formula  symmetry  system  functional  remark  result
MgO₄Sn₃  Amm2  -0.8% biaxial strain in the (001) plane  PBE+D3(BJ)  -  energy relative to the unstrained cell 1.252 meV/atom; mean in-plane stress, positive in tension -1.292 GPa
Mo₄S₃Se₃Te₂  P3m1  -  PBEsol  doubtful: it includes the strain energy of another functional's geometry  energy of formation -0.65 eV per atom